[HSE06-D3(BJ)//r2SCAN+rVV10] α-cristobalite SiO2(101) with 4.9 single silanols per nm², reaction OH* + phenol → OPh* + H2O (surface group's replacement), 1.63 nm² cell (remark: not checked against measurements): initial-state adsorption energy ΔE_ads (negative if energetically favourable) = -1.01 eV, reaction energy after byproduct desorption, relative to the separated reactants = -0.12 eV, reaction energy from separated reactants to separated products at the most favorable site found = -0.23 eV, E(adsorbed products before desorption) − E(separated reactants) = -0.52 eV, energy cost of releasing the product molecule from the surface into the gas phase = 0.40 eV